| Crystal | Symmetry | Case | Functional | Remark | Ratio of maximum to minimum island width | Perimeter fraction of close-packed steps (alternating A/B) [%] | Total length of open steps running along [1-100], normalised to the island perimeter [%] |
|---|---|---|---|---|---|---|---|
| cobalt metal (Co) | P6_3/mmc | large two-dimensional adatom island on the (0001) face, unreconstructed, equilibrium island shape at 0 K from the close-packed steps, A and B in turn, and the open step along [1-100] | LDA on rescaled PBEsol geometries | the same calculation in r2SCAN+rVV10 missed its lab check | 1.11 | 87 | 13 |